DFT results

1. ordered BeGe₀.₅Si₀.₅N₂ (Pmn2₁, no. 31): Boltzmann equation in r²SCAN relative coherence contribution to the lattice thermal conductivity at 300 K (BTE, r2SCAN) 0.00 %, ratio of largest to smallest principal lattice thermal conductivity at 300 K from the phonon Boltzmann equation at the r²SCAN level 1.33, r2SCAN BTE phonon thermal conductivity κph in the direction of poorest heat conduction at 300 K 69.80 W m-1 K-1, r2SCAN Boltzmann-equation mean phonon linewidth relative to frequency at 300 K 0.20 %, orientationally averaged κ_lat at 300 K from r2SCAN 82.3 W m-1 K-1
2. Ra₂ZrSi₂O₈ (C2/m, no. 12): Boltzmann equation in r²SCAN relative coherence contribution to the lattice thermal conductivity at 300 K (BTE, r2SCAN) 8.53 %, ratio of largest to smallest principal lattice thermal conductivity at 300 K from the phonon Boltzmann equation at the r²SCAN level 1.92, r2SCAN BTE phonon thermal conductivity κph in the direction of poorest heat conduction at 300 K 1.80 W m-1 K-1, r2SCAN Boltzmann-equation mean phonon linewidth relative to frequency at 300 K 2.96 %, orientationally averaged κ_lat at 300 K from r2SCAN 2.5 W m-1 K-1